Task: estimate the r²SCAN result for AgPd2Al5O10H2 in R-3m.
Answer: calculated band gap 0.00 eV

Q: What does r2SCAN+rVV10 give for Sc4OsCl4 in C2/c?
A: The calculated band gap is 0.84 eV.

Task: estimate the r²SCAN result for Cs2KFeF6 in Fm-3m.
Answer: calculated band gap 2.85 eV

Q: What does r²SCAN give for Cu3GaSe4 in Pmn2_1?
A: The calculated band gap is 0.00 eV.

Q: What does HSE06 give for Ba6N2Se3 in R-3c?
A: The calculated band gap is 2.58 eV.

Task: estimate the r²SCAN result for NdB3O6 in Pbcn (remark: 4f levels left out).
Answer: calculated band gap 6.04 eV

Q: What does DD-RSH-CAM with spin-orbit coupling give for Sc10TaNb9O40 in P2?
A: The calculated band gap is 6.25 eV.

Q: What does HSE06 give for ZnInAl3As4Se in R3m?
A: The calculated band gap is 1.66 eV.